| crystal | symmetry | case | method | remark | result |
|---|---|---|---|---|---|
| wurtzite aluminium nitride | - | complex formed by a boron-for-aluminum substitution and a silicon-for-aluminum substitution (B_Al–Si_Al), charge +1, atom: B with 3 N at 1.55 Å, part of the defect | HSE06 ΔSCF on r2SCAN geometries | such values missed their lab check, which had only other elements | core-level B 1s binding-energy shift (relative to B on Al's site at charge 0) 0.73 eV |
| clean (111) surface of copper | - | B atom (bonded to 3 Cl, and to 3 Cu of the surface) of intact adsorbed BCl3, surface concentration Γ = 1.14 nm⁻² | RPBE ΔSCF on r2SCAN+rVV10 geometries | not checked against measurements | core-level B 1s binding-energy shift (relative to B bonded to 3 Cl in gaseous BCl3, after adding the adsorbate-free surface's work function) -3.63 eV |
| (111)-oriented CoSi₂ with a bare surface ending in the atomic planes Si, Co, Si | - | B atom (in BCl2; bonded to 2 Cl, and to Co of the surface) of reacted BCl3 (split into BCl2 (on Co and Si) and Cl (on Co and Si)), surface concentration Γ = 0.91 nm⁻² | r2SCAN ΔSCF on r2SCAN+rVV10 geometries | not checked against measurements; other products may be lower | core-level B 1s binding-energy shift (relative to B bonded to 3 Cl in gaseous BCl3, after adding the adsorbate-free surface's work function) -4.13 eV; initial-state part of the B 1s shift (relative to B bonded to 3 Cl in gaseous BCl3, after adding the adsorbate-free surface's work function) -0.55 eV; final-state (screening) part of the B 1s shift (relative to B bonded to 3 Cl in gaseous BCl3, after adding the adsorbate-free surface's work function) -3.58 eV |
| BN | F-43m | C on N's site, charge -1, atom: B with 1 C at 1.55 Å and 3 N at 1.59 Å, 1.6 Å from the defect | PBEsol ΔSCF on r2SCAN geometries | such values missed their lab check, which had only other elements | core-level B 1s binding-energy shift (relative to the perfect crystal) -1.96 eV |